## monoclinic HfO2(-111) hydroxylated to 2.3 bridged and 2.3 terminal OH groups/nm², surface Hf atom (bonded to 6 O, and to O of the adsorbate; 1.9 Å below the adsorbate-free surface's top heavy atom) beside intact adsorbed N2O, coverage 0.76 per nm²
PBEsol ΔSCF on r2SCAN+rVV10 geometries results
remark: its lab check passed, but had no case like this; its calibration, in a metal, may not carry over; less sure for a transition metal in a compound
hafnium 4f7/2 ionisation energy referred to the adsorbate-free surface's vacuum level after calibration against a single measured line: 21.19 eV